Simulation summary

We ran GW (G0W0 from PBE) on BrInO (Pmmn, orthorhombic) (under uniaxial strain of +4.5% in the [010] direction, other dimensions fixed) and found that its calculated direct band gap is 3.529 eV.
When Cd3Ga2Pt3 (Pmm2, orthorhombic) is calculated with PBE, the calculated band-gap energy is 0.0 eV.
When AgI2Rb (P-3m1, trigonal) is calculated with PBEsol, the ΔE_f is -0.9 eV/atom.
We ran MACE-MPA-0 (machine-learned potential) on C4Nb3Ta (P-6m2, hexagonal) and found that its atomic volume is 13 A^3/atom.
When AgBi4Co (P2_1/c, monoclinic) is calculated with SevenNet-l3i5 (machine-learned potential) (remark: without LO-TO splitting), the highest-frequency Γ mode without LO–TO splitting is 203 cm⁻¹.
When Ge4SSeTe2 (C2/m, monoclinic) (under 3 GPa) is calculated with rSCAN, the calculated band-gap energy is 0.0 eV.
When ZnGeO3 (C2/c) (+1.2% uniaxial strain along [001]) is calculated with PET-OMat-S (machine-learned potential), the atomic volume is 13 A^3/atom.
We ran rigid-ion Morse (force field) on LiNbO3-type O3TiZn and found that its atomic volume is 10 A^3/atom.